First-principles data

formula & symmetry & case & method & remark & result \\
\hline
HfPd$_{2}$Si$_{2}$ & I4/mmm, tetragonal & - & sX-LDA & - & mean density of states in a window of roughly ±0.2 eV centred on E$_{F}$ 0.344 states/eV per atom \\
Hf4VC5 & R-3m & neutral Hf vacancy (site 2 of 2), 30-atom cell, from the pure elements & GGA-PBEsol & - & E$_{f}$ 8.47 eV \\
WMoS2Se2 & - & sheet & vdW-DF-cx & doubtful & electron affinity χ 3.89 eV \\
ReO3-type ScF$_{3}$ & - & - & TASK & doubtful & electron effective mass m* 1.90 mₑ \\
Ti$_{3}$AlC & Cmcm, orthorhombic & - & r²SCAN & - & unit-cell parameter a 3.111 Å; lattice constant b 10.83 Å; unit-cell parameter c 8.526 Å \\
CaCuBi & P-62m & - & r2SCAN+D3(BJ)-ATM & - & mean density of states in a window of roughly ±0.2 eV centred on E$_{F}$ 0.023 states/eV per atom \\
CdZnSSe & Pmm2, orthorhombic & Li dopant on a Zn site ($\mathrm{Li_{Zn}}$) (site 2 of 3), 1 out of 6 & GGA-PBEsol & - & substitutional energy 0.28 eV \\
InAlPSb & P21/m & neutral Al vacancy, 32-atom cell & LDA & - & mean density of states in a window of roughly ±0.4 eV centred on E$_{F}$ 0.376 states/eV per atom \\
Ti$_{4}$V$_{2}$C$_{3}$N$_{3}$ & P3m1, trigonal & neutral antisite C on the N sublattice ($\mathrm{C_{N}}$) (site 2 of 3), 48 atoms per supercell & PBEsol+DMFT & doubtful: the cells may differ in a second way, such as a distortion that only some of them made, so their differences needn't come from the stated change & maximum long-time d-shell magnetic moment in the paramagnetic phase 0.236 Bohr magnetons \\
MnS$_{2}$ & P$\bar{3}$m1, trigonal & two-dimensional structure, 3L & r2SCAN+rVV10 & - & total magnetic moment per atom 1.00 Bohr magnetons per atom \\
TaSnPtS6 & Cm & sheet, 2 layers & optB86b-vdW & - & mean density of states in a window of roughly ±0.2 eV centred on E$_{F}$ 0.406 states/eV per atom \\
Cs3Ag3As2 & R-3m & - & PET-MAD-S 1.6+D3(BJ) (machine-learned potential) & - & bulk modulus B 22 GPa \\
RbHg$_{2}$InTe$_{4}$(010) & I222, orthorhombic & 4.4-Å-thick slab & HISS+SOC & - & ionization potential (IP) 5.92 eV \\
beta-SeO$_{2}$ & - & Ir dopant on a Se site ($\mathrm{Ir_{Se}}$) (site 2 of 2), 1 out of 8 & r2SCAN+rVV10 & - & unit-cell parameter a 5.204 Å; lattice constant b 4.530 Å; unit-cell parameter c 7.366 Å; mean distance between the dopant and its 3 nearest neighbours 1.781 Å; volume change per atom 3.628 % \\
ScAuAg(110) & P4/mmm, tetragonal & 5.0-Å-thick slab & HSE & - & mean density of states in a window of roughly ±0.2 eV centred on E$_{F}$ 0.582 states/eV per atom \\
Ba2Ga3Si & Fmmm & neutral Ga vacancy (site 1 of 2), 24-atom cell & r²SCAN & - & average nearest-neighbor outward relaxation at the defect site 0.129 Å; largest atomic shift in the host crystal 0.138 Å \\
hexagonal ZrO & - & Ag dopant on a Zr site ($\mathrm{Ag_{Zr}}$) (6-fold site), 1 out of 18 & SevenNet-0 (machine-learned potential) & - & substitutional energy 2.42 eV \\
Sr$_{3}$CaZn$_{2}$(110) & P4/mmm, tetragonal & 5.5-Å-thick slab & PET-OMat-S (machine-learned potential) & - & surface energy σ 0.39 J/m^2 \\
RuIr7 & Fm-3m & neutral Ir vacancy (next to 12 Ir), 32-atom cell, Ir-rich & HSE & doubtful: it includes the strain energy of another functional's geometry & E$_{f}$ 2.24 eV \\
In$_{2}$V$_{2}$O$_{7}$ & C2/m, monoclinic & - & r²SCAN & - & ΔE$_{f}$ -2.27 eV atom⁻¹ \\
Lu4Sc2IrO12 & P1 & - & mBEEF & - & total magnetic moment per atom 0.16 Bohr magnetons per atom \\
Mg2Cd4S4TeSe & Cm & - & LDA & doubtful: it includes the strain energy of another functional's geometry & energy of mixing ΔE$_{mix}$ (reference states: MgCd$_{2}$S$_{2}$Te and MgCd$_{2}$S$_{2}$Se, both in space group Imm2) 2.525 meV/atom \\
Mg$_{2}$Pd$_{4}$Sn$_{3}$ & - & film, in (001) orientation,, approximately 9 Å in thickness, {0001}-oriented in the parent hexagonal frame, silicon in place of the outermost tin & MVS & doubtful & vacuum work function 5.08 eV \\
ScInS$_{2}$ & - & film, in (11$\bar{2}$0) orientation,, ≈7-Å-thick layer with the outermost S substituted by Se, indices in the ordered crystal's lattice basis & HSEsol & - & ionization potential (IP) 5.10 eV \\
Fe$_{2}$Co$_{2}$PtNi & P$\bar{3}$m1, trigonal & - & PBEsol+SOC & - & mean density of states in a window of roughly ±0.2 eV centred on E$_{F}$ 0.599 states/eV per atom; max. atomic spin moment m$_{s}$ 2.705 Bohr magnetons; maximum absolute local orbital moment 0.083 Bohr magnetons \\
trirutile-type MgTa$_{2}$O$_{6}$ & - & Re dopant on a Ta site ($\mathrm{Re_{Ta}}$), 1 out of 8 & HSE & - & theoretical electronic gap between occupied and empty levels 1.369 eV; net spin magnetisation per cell 2 Bohr magnetons; max. atomic spin moment m$_{s}$ 1.142 Bohr magnetons \\
TiRhCoSn & F$\bar{4}$3m, cubic & Zn dopant on a Sn site ($\mathrm{Zn_{Sn}}$), 1 out of 8 & GGA-PBEsol & not the ground state & substitutional energy -0.02 eV \\
Ti3Sn & Pm-3m & Sb substituting for Sn, 1 in 8 & r2SCAN+SOC & - & mean density of states in a window of roughly ±0.4 eV centred on E$_{F}$ 1.340 states/eV per atom \\
Ta2AlC MAX phase & P63/mmc & - & r²SCAN & - & mean density of states in a window of roughly ±0.4 eV centred on E$_{F}$ 0.302 states/eV per atom \\
TiTaMoRu & F$\bar{4}$3m, cubic & neutral antisite Ta on the Ti sublattice ($\mathrm{Ta_{Ti}}$), 32 atoms per supercell & r²SCAN & - & average nearest-neighbor outward relaxation at the defect site 0.006 Å; largest atomic shift in the host crystal 0.015 Å \\
In2Ga3PAs4 & Imm2 & - & LDA & doubtful: it includes the strain energy of another functional's geometry & ΔE$_{f}$ -0.28 eV atom⁻¹ \\
In$_{3}$Ga$_{4}$As$_{7}$ & R3, rhombohedral & neutral As vacancy ($\mathrm{V_{As}}$) (site 2 of 3), relative to the pure elements, supercell of 28 atoms & HSE & doubtful: it includes the strain energy of another functional's geometry & E$_{f}$ 3.98 eV \\